Calculated properties

Within RPBE//rev-vdW-DF2, acac adsorbed on Cu(111) (acac: acetylacetonate) (remark: the same calculation in rev-vdW-DF2 missed its lab check) is found to have a formation energy relative to CH4(g), H2O(g) and H2(g) of 7.05 eV. Rh(cod)Cp adsorbed on Rh(111) precovered with 7.6 O per nm² (1.57 nm² cell, cod: 1,5-cyclooctadiene) was studied in optB88-vdW//rev-vdW-DF2 (remark: the same calculation in rev-vdW-DF2 missed its lab check on clean surfaces; the search may have missed a lower arrangement of the layer), where its formation energy (against Rh(cod)Cp(g)) equals -1.46 eV and its change in adsorption energy relative to the clean surface (positive = weaker binding) equals 0.04 eV. cyclo[CH(SiCl)CHCHCHCH] adsorbed on Si/Ti-terminated C54-TiSi2(131) (axes a < b < c) was studied in RPBE//rev-vdW-DF2 (remark: the same calculation in rev-vdW-DF2 missed its lab check; some starts fell apart, so it may be short-lived), where its formation energy referenced to gas-phase HCl, SiH4, CH4 and H2 equals 5.42 eV. NH2 on Cp-precovered Ru(0001) (1.3 Cp/nm²) (1.59 nm² cell) was studied in rev-vdW-DF2 (remark: this method missed its lab check on clean surfaces), where its formation energy referenced to gas-phase NH3 and H2 equals -0.70 eV. Within HISS, N on O's site in amorphous In-Ga-Zn oxide (In:Ga:Zn = 1:2:1) (at an O site originally bonded to Ga at 1.82 Å, Ga at 1.87 Å, In at 2.08 Å, Fermi level at the conduction band minimum, against ½N2 and ½O2) (remark: a learned potential made the glass; not checked against measurements, and a related check on crystals missed; one site in one model) is found to have a defect formation energy, q = +1 of 7.10 eV and a defect formation energy, q = -1 of 3.87 eV. acac adsorbed on Ir(111) (acac: acetylacetonate) was studied in RPBE//rev-vdW-DF2 (remark: the same calculation in rev-vdW-DF2 missed its lab check), where its formation energy relative to CH4(g), H2O(g) and H2(g) equals 6.63 eV. Within r²SCAN+rVV10//rev-vdW-DF2, SiHCH2CHCH2 adsorbed on NiSi(111) exposing both Ni and Si atoms (remark: the same calculation in rev-vdW-DF2 missed its lab check; the surface itself rearranges) is found to have a formation energy relative to CH4(g), SiH4(g) and H2(g) of 1.02 eV. adsorbed SiClI on Si-terminated CoSi2(111) was studied in optB88-vdW//rev-vdW-DF2 (remark: the same calculation in rev-vdW-DF2 missed its lab check), where its formation energy referenced to gas-phase HCl, SiH4, HI and H2 equals -2.46 eV. Within optB88-vdW//rev-vdW-DF2, TiH(N(CH3)2)2Cl adsorbed on Al-terminated Al3Ti(110) (remark: the same calculation in rev-vdW-DF2 missed its lab check) is found to have an energy of formation from Ti(s), CH4(g), NH3(g), HCl(g) and H2(g) of -1.28 eV. Within RPBE//rev-vdW-DF2, adsorbed CH3CH on Si-terminated Mo5Si3(110) (remark: the same calculation in rev-vdW-DF2 missed its lab check) is found to have a formation energy referenced to gas-phase CH4 and H2 of 1.74 eV. SiN(C(CH3)(NCH3))(CH3) adsorbed on Ru/Si-terminated CsCl-type RuSi(110) was studied in optB88-vdW//rev-vdW-DF2 (remark: the same calculation in rev-vdW-DF2 missed its lab check), where its formation energy referenced to gas-phase CH4, NH3, SiH4 and H2 equals 2.87 eV. Within HISS, (N2)_i in low-density a-InGaZnO4 (ρ = 5.24 g cm⁻³) (at a site beside a void where it rests at charge 0 as an N2 molecule, with N bonded to no metal, and N bonded to Zn at 2.41 Å, Fermi level at the conduction band minimum, against N2 gas) (remark: a learned potential made the glass; not checked against measurements; without dispersion; one site in one model) is found to have a defect formation energy, q = 0 of 0.00 eV. Within HISS, F_i in a-Ga-Zn-O (Ga:Zn = 2:1) (at a site where it rests at charge -1 as a fluoride ion, with F bonded to Ga at 1.96 Å, Zn at 1.99 Å, Fermi level at the conduction band minimum, against ½F2) (remark: a learned potential made the glass; not checked against measurements; one site in one model) is found to have a defect formation energy, q = -1 of -3.86 eV. O_i in a-In-Ga-O (In:Ga = 2:1) (at a site where it rests at charge 0 as a peroxide ion, with O bonded to In at 2.10 Å, In at 2.12 Å, and O bonded to In at 2.27 Å, In at 2.33 Å, Fermi level at the conduction band minimum, against ½O2) was studied in DFT-r2SCAN (remark: a learned potential made the glass; not checked against measurements, and a related check on crystals missed; a single hole may be bound too weakly; one site in one model), where its defect formation energy, q = -1 equals 0.68 eV. Mo((CH3)3CNH)N adsorbed on Mo/N-terminated β-Mo2N(001) was studied in r²SCAN+rVV10//rev-vdW-DF2 (remark: the same calculation in rev-vdW-DF2 missed its lab check), where its formation energy w.r.t. Mo(s) + CH4(g) + NH3(g) + H2(g) equals 2.25 eV. Within optB88-vdW//rev-vdW-DF2, CCHCHCHC(ads) on the mixed Mo–Si termination of tetragonal MoSi2(110) (remark: the same calculation in rev-vdW-DF2 missed its lab check) is found to have a formation energy referenced to gas-phase CH4 and H2 of 5.17 eV. Ti(cyclo[CCHCHCHCHCH]) adsorbed on Si-terminated TiSi(210) (axes b < c < a) was studied in rev-vdW-DF2 (remark: this method missed its lab check), where its formation energy E_f with respect to solid titanium and gaseous CH4 and H2 equals 5.27 eV. Within r²SCAN+rVV10//rev-vdW-DF2, adsorbed CH3CH2CH2CH2 on Si-terminated Mo3Si(110) (remark: the same calculation in rev-vdW-DF2 missed its lab check) is found to have a formation energy referenced to gas-phase CH4 and H2 of 2.01 eV. MoCpN(CO)2 adsorbed on Mo(110) was studied in r²SCAN+rVV10//rev-vdW-DF2 (remark: the same calculation in rev-vdW-DF2 missed its lab check), where its energy of formation from Mo(s), CH4(g), H2O(g), NH3(g) and H2(g) equals 4.50 eV. Within r²SCAN+rVV10//rev-vdW-DF2, Rh(CH3C(O)CC(CH3)O)(acac)2 adsorbed on Al/Rh-terminated RhAl(110) (acac: acetylacetonate) (remark: the same calculation in rev-vdW-DF2 missed its lab check; the surface itself rearranges; close to its periodic image, so may depend on the cell's size) is found to have a formation energy w.r.t. Rh(s) + CH4(g) + H2O(g) + H2(g) of 15.39 eV. Within DFT-HSE06, interstitial F in a non-crystalline In-Ga-Zn mixed oxide (In:Ga:Zn = 1:4:1 by moles of metal) (at a site where it rests at charge -1 as a fluoride ion, with F bonded to Ga at 1.91 Å, Ga at 2.09 Å, Fermi level at the conduction band minimum, against ½F2) (remark: a learned potential made the glass; not checked against measurements; one site in one model) is found to have a defect formation energy, q = -1 of -3.48 eV. Within RPBE on r²SCAN geometries, neutral V_Ti in hexagonal B2Ti (space group P6/mmm) (rich limits set by the pure elements or spontaneous vacancies, ignoring other compounds) (remark: not checked against measurements; may not be converged with the cell's size) is found to have a defect formation energy (Ti-rich) of 4.92 eV and a defect formation energy (B-rich) of 1.81 eV. Within HISS, N on O's site in amorphous In-Ga-Zn oxide (In:Ga:Zn = 5:1:6) (at an O site originally bonded to Zn at 1.94 Å, Zn at 1.97 Å, Zn at 2.03 Å, In at 2.10 Å, Fermi level at the conduction band minimum, against ½N2 and ½O2) (remark: a learned potential made the glass; not checked against measurements, and a related check on crystals missed; a single hole may be bound too weakly; one site in one model) is found to have a defect formation energy, q = 0 of 5.13 eV. Within DD-PBE0, fluorine substituting for oxygen in amorphous gallium zinc oxide with Ga:Zn = 5:1 (at an O site originally bonded to Ga at 1.85 Å, Ga at 1.86 Å, Ga at 1.96 Å, Fermi level at the conduction band minimum, against ½F2 and ½O2) (remark: a learned potential made the glass; not checked against measurements; one site in one model; may include the glass's own relaxation) is found to have a defect formation energy, q = +1 of 0.80 eV and a defect formation energy, q = -1 of 0.06 eV.